DFT results

Within r²SCAN, tetragonal Ti2CuSb3 (space group P-4m2, No. 115) is found to have an electric field gradient Vzz at Ti of -0.65 ×10²¹ V/m², an EFG asymmetry parameter η at the Ti site of 0.63, a size of the Ti NMR quadrupolar coupling CQ of 3.86 MHz, a highest nuclear quadrupole resonance frequency of titanium of 0.793 MHz, an electric field gradient Vzz at Cu of 1.92 ×10²¹ V/m² and an EFG asymmetry parameter η at the Cu site of 0.00. Within r²SCAN, orthorhombic Ga4SnS7 (space group Pmn2_1, No. 31) is found to have an average Bader volume of Ga of 12.4 Å^3, an average Bader volume of Sn of 30.7 Å^3 and an average Bader volume of S of 29.2 Å^3. triclinic Ba2Cu2AlF12 (space group P-1, No. 2) was studied in r²SCAN, where its maximum local spin magnetic moment μ_spin within a sphere equals 1.02 μB. Within r²SCAN, rhombohedral Ni2Te3 (space group R-3c, No. 167) is found to have an absorption cross section per unit volume of a small sphere in water from 400 to 700 nm of 19 μm²/μm³ and an absorption cross section per unit volume of a small sphere in water from 700 to 1350 nm of 4.8 μm²/μm³. The 99Ru Mössbauer spectrum of Sc2RuB6 (space group Pbam) was studied in r²SCAN, where its δIS (Ru, rel. to Ru metal) equals -0.16 mm/s, its eQV_zz(Ru) equals -0.19 mm/s, its electric field gradient Vzz at Ru equals -2.46 ×10²¹ V/m² and its EFG asymmetry parameter η at the Ru site equals 0.67. Within r²SCAN, monoclinic AmSbO4 (space group P2_1/c, No. 14) is found to have a magnetization M of 0.0 μB/atom. monoclinic C10H14 (space group P2_1/c, No. 14) was studied in r2SCAN+rVV10, where its E_form equals -0.1 eV per atom. monoclinic Mg2CdSnCl8 (space group P2/m, No. 10) was studied in r2SCAN+rVV10, where its VB1–VB2 splitting equals 1.55 eV.